First-principles data

Compound & Space group & Case & Theory & Surface energy [J/m2] \\
\hline
NOZr$_3$ & R$\bar{3}$ & (10$\bar{1}$4) surface & r2SCAN & 1.97 \\
Ga$_2$SbSc$_5$ & I4/mcm & (114) surface & r2SCAN+rVV10 & 1.42 \\
Hf$_2$O & Pnnm & (100) surface & r2SCAN & 1.91 \\
Au$_2$PtSn$_4$ & C2/m & (100) surface & RPBE & 0.52 \\
AuReTa$_6$ & Pm$\bar{3}$ & (201) surface & r2SCAN+rVV10 & 3.33 \\
SnTe$_3$ & P4/mmm & (111) surface & r2SCAN+rVV10 & 0.35 \\
lanthanum diantimonide & Cmce & (101) surface & r2SCAN+rVV10 & 0.79 \\
Ca$_2$GaO$_6$Sb & P2$_1$/c & (10$\bar{2}$) surface & r2SCAN & 1.61 \\
Co$_2$Fe$_8$Ga & C2/m & (310) surface & r2SCAN & 2.52 \\
Hf$_6$N$_2$O & P$\bar{3}$1m & (21$\bar{3}$1) surface & r2SCAN+rVV10 & 2.30 \\
PtICl & P-1 & (01-1) surface & r2SCAN+rVV10 & 0.18 \\
Al$_{16}$Fe$_3$Y$_4$ & Pm & (001) surface & r2SCAN & 1.37 \\